Simulation summary

## wurtzite HgTe in P63mc, (10-10) surface, 12.0 Å film
r2SCAN results
ionization potential: 5.1 eV
expt.: HgTe (F-43m): ionisation energy 5.5 eV (photoelectric threshold)

## Li3BN2 in No. 136, zinc substitutional on boron, 1 in 4
r2SCAN results
a: 4.771 angstrom
c-axis lattice parameter: 5.221 angstrom
⟨dNN⟩ (dopant site, 2-fold coordination): 1.754 angstrom
relative change in mean atomic volume: 7.383 %

## Nb2TaCN2 in I4mm, (110) surface, t_film = 8.8 Å
LDA results
E_vac − EF: 3.8 eV

## MnFeP2 (manganese iron phosphide) in Pmn2_1, (010) surface, t_film = 5.2 Å
PBEsol results
surface energy γ: 2.9 J/m^2

## Ni2CuZn in Fm-3m, (110) surface, 4.0 Å film
PBE results
surface energy γ: 1.6 J/m^2

## AlAs (aluminum arsenide) in Imm2, Pb_Al defect, doped at 1 in 16, biaxially strained by -1.5% in the (110) plane
r2SCAN results
maximum atom-resolved spin moment: 0.103 μ_B

## β-magnesium dichloride in P-3m1, two-dimensional structure, 4-layer-thick film
rev-vdW-DF2 results
ionization potential: 8.2 eV

## ordered HfNCl0.5Br0.5 in R3m
PBE0@PBE results
theoretical largest energy gap near the Fermi level: 3.823 eV
theoretical energy of the lowest unoccupied state relative to the highest occupied state: 3.823 eV

## Sb4P3I3, sheet
HSE06@PBE results
remark: doubtful
ionization potential: 5.5 eV

## Zr3Al, (111) film, about 8 Å thick, with Tl for the outermost Al
PBE+rVV10L results
E_vac − EF: 4.2 eV

## face-centered cubic nickel, Pd_Ni defect, on 1 of 27 sublattice sites
PBE results
near-Fermi-level density of states (DOS, window half-width ≈ 0.4 eV): 1.471 states/eV per atom
spin polarization near the Fermi level: -67.60 %
net magnetic moment of the simulation cell (spin only): 17.15 μ_B
maximum atom-resolved spin moment: 0.663 μ_B

## CdHgTe2 in R3m, neutral Hg-on-Te antisite (next to 3 Cd and 1 Hg), 28-atom cell, from the pure elements
PBEsol results
remark: doubtful: it includes the strain energy of another functional's geometry
E_f: 2.0 eV

## hexagonal InGaO3 in P63/mmc
HSE06@PBE results
theoretical minimum direct band gap: 3.683 eV
expt.: InGaO3 (β-Ga2O3 type, C2/m): band gap 3.3 eV (approximate)

## AuSe (gold monoselenide), (010)-oriented slab, approx. thickness 8 Å, Ag instead of the outermost Au
LDA results
ionization potential: 4.8 eV

## Al3P2As in P3m1, neutral As_Al defect (next to 1 As and 3 P), -1.2% biaxial strain in the (0001) plane (cubic {111}), 24-atom supercell, referenced to the pure elements
rSCAN results
remark: doubtful: it includes the strain energy of another functional's geometry
E_f: 3.0 eV

## ZrSnS2Se2 in P2/m, two-dimensional structure, 1-layer-thick film
PBEsol results
remark: doubtful
E_vac − EF: 6.2 eV